Calculated properties

ScMgGe (Pnma, no. 62)
functional: DFT (r2SCAN)
E_form: -0.61 eV/atom